DFT results

At the RPBE//r²SCAN+rVV10 level, a neutral Pb atom on Si's site in hydrogen-passivated silicon (111) surface (1.15 nm² cell) (remark: r2SCAN+rVV10 missed its lab check) shows a segregation energy from the eighth atomic layer to the top atomic layer (negative if favourable) of 0.13 eV, a segregation energy from the eighth atomic layer to the second atomic layer (negative if favourable) of -0.07 eV, a segregation energy from the eighth atomic layer to the third atomic layer (negative if favourable) of -0.14 eV and a segregation energy from the eighth atomic layer to the fourth atomic layer (negative if favourable) of -0.03 eV.